Formula  Space group  System  Functional  Remark  Result
211 MAX phase Zr2AlC  -  neutral missing Zr atom (V_Zr), 32-atom cell, from the pure elements  LDA  -  E_f 5.96 eV
Bi2S2BrCl  Pmn21  -  LDA  doubtful: it includes the strain energy of another functional's geometry  enthalpy of formation -0.78 eV atom⁻¹
MoPI  P63mc  -  r2SCAN  doubtful: it includes the strain energy of another functional's geometry  enthalpy of formation 0.00 eV atom⁻¹
MoSiC2(11-20) surface  P63mc  4.7 Å film  PBE  -  DOS near E_F (about ±0.2 eV) 0.330 states/eV per atom
YScO3 (yttrium scandium oxide)  R32  O-site Cl (Cl_O) (site 1 of 2), 1 in 18  r2SCAN  -  a-axis lattice constant 5.637 Å; unit cell dimension c 14.89 Å; average of the 4 shortest interatomic distances from the doping site 2.643 Å; change in cell volume per atom 3.974 %
SnSi4Ge5  R3m  neutral missing Si atom (V_Si) (site 1 of 4), 30-atom cell  PBEsol  -  average nearest-neighbor outward relaxation at the defect site -0.285 Å; largest displacement magnitude among host-lattice atoms 0.468 Å
Ba2SnPbO6 (barium tin lead oxide)  I4/m  -  PBE0@PBE  doubtful: the k-points may have missed a band edge, or a crossing of bands  calculated energy gap 1.63 eV
NiCuAl3 intermetallic  P-3m1  (11-20) surface plane, 8.1 Å film  PBEsol  doubtful  DOS near E_F (about ±0.2 eV) 0.376 states/eV per atom
In3PAsSb(010) surface  Imm2  8.9 Å film  HSEsol  -  electron affinity 3.92 eV
TiWAl4 intermetallic  Amm2  -  SevenNet-l3i5 (machine-learned potential)  -  average volume per atom 15.4 Å^3/atom
ZnSiAs2  R3m  Ag substituting for Zn, 1 in 7  revPBE  doubtful: it includes the strain energy of another functional's geometry  ΔE_sub 1.37 eV
Co  Fm-3m  neutral interstitial N atom (N_i), 27-atom cell, from the pure elements  RPBE  doubtful: it includes the strain energy of another functional's geometry  E_f 1.11 eV
NbMoSSe3  P3m1  Se-site I (I_Se) (site 1 of 3), 1 in 12  PBE+D3(BJ)  -  a-axis lattice constant 3.330 Å; unit cell dimension c 12.44 Å; average of the 3 shortest interatomic distances from the doping site 2.726 Å; change in cell volume per atom 0.625 %
HfZr3N4 (hafnium zirconium nitride)  Pmmm  Zr-site Bi (Bi_Zr) (site 1 of 2), 8.33% Bi  r2SCAN  -  a-axis lattice constant 3.252 Å; b 4.600 Å; unit cell dimension c 6.532 Å; average of the 6 shortest interatomic distances from the doping site 2.380 Å; change in cell volume per atom 2.403 %
Mg3ZnO4 (magnesium zinc oxide)  I4/mmm  (100) surface plane, 6.4 Å film  PBE  -  average nearest-neighbour interatomic distance 2.114 Å; film thickness measured between the outermost atomic centers 4.379 Å; minimum interatomic distance 2.093 Å
rocksalt LaAs(001) surface  Fm-3m  12.4 Å film  r2SCAN  -  surface energy per unit area 0.63 J m⁻²
BiSbSe2Te  C2/m  -  PBE+D3  doubtful: the gap is so narrow that the bands may be inverted  harmonic average of the effective mass of holes over crystal directions 0.100 mₑ
Pt4GeSi  Cmmm  neutral missing Ge atom (V_Ge), 24-atom cell, from the pure elements  r2SCAN  -  E_f 2.02 eV
InN (indium nitride)  F-43m  (110) surface plane, 5.3 Å film  MACE-MPA-0 (machine-learned potential)  -  surface energy per unit area 1.35 J m⁻²
Fe3Co  Pmma  (100) surface, 5.9 Å film  LDA  -  DOS near E_F (about ±0.2 eV) 0.946 states/eV per atom; spin polarization near the Fermi level -48.46 %; highest spin magnetic moment among all atomic sites 2.769 μ_B
ZrTa2C3  Pmmn  (010) surface, 4.6 Å film  PBE  -  surface energy per unit area 1.70 J m⁻²
AlPO4  I-4  neutral Al on the P site (Al_P), under -1% of biaxial strain in the (001) plane, 30-atom cell, from the pure elements  r2SCAN  doubtful: it includes the strain energy of another functional's geometry  E_f 4.64 eV
zinc-blende AlAs  F-43m  (110) surface, 16.2 Å film  PBE  -  average nearest-neighbour interatomic distance 2.468 Å; film thickness measured between the outermost atomic centers 14.65 Å; minimum interatomic distance 2.446 Å
NiAs-type CrSb(11-20) surface  -  3.9 Å film  PBE  -  workfunction 5.05 eV
ReMoO6 (rhenium molybdenum oxide)  P4mm  Mo-site Ta (Ta_Mo), 1 in 4  PET-OMAD-S (machine-learned potential)  -  ΔE_sub -2.23 eV
Cd2Zn3S3Te2  R3m  -  PBE0@PBE  -  calculated max. energy gap near E_F 2.012 eV; calculated energy separation between the highest filled and lowest empty states 2.012 eV
m-HfO2  -  neutral missing Hf atom (V_Hf), 24-atom cell, O-rich  SevenNet-0+D3(BJ) (machine-learned potential)  -  E_f 5.51 eV
Fe(110) surface  Im-3m  13.6 Å film  PBEsol  -  DOS near E_F (about ±0.2 eV) 0.987 states/eV per atom; spin polarization near the Fermi level 27.42 %; highest spin magnetic moment among all atomic sites 2.419 μ_B
RbAuI3 (rubidium gold iodide)  C2/m  (010) surface plane, 11.8 Å film  optB88-vdW  -  surface energy per unit area 0.24 J m⁻²
SrNi2Ge2 (strontium nickel germanide)  I4/mmm  (100) surface plane, 8.4 Å film  PBE  -  DOS near E_F (about ±0.2 eV) 0.580 states/eV per atom
Ta2NbN3 (tantalum niobium nitride)  R32  Ta-site Zr (Zr_Ta), 1 in 8  optB88-vdW  -  calculated energy separation between the highest filled and lowest empty states 0.000 eV
Zr2CN  P4/mmm  -  MACE-MPA-0 (machine-learned potential)  -  Voigt–Reuss–Hill shear modulus 179.7 GPa; modulus of elasticity (Hill average) 437.0 GPa; ZrN–ZrC mixing energy (Fm-3m endmembers as reference) -62.77 meV per atom; Poisson's ratio (Voigt–Reuss–Hill average) 0.216; polycrystalline longitudinal elastic wave velocity v_l 8.488 km s⁻¹; transverse wave speed c_T in a polycrystalline solid 5.111 km s⁻¹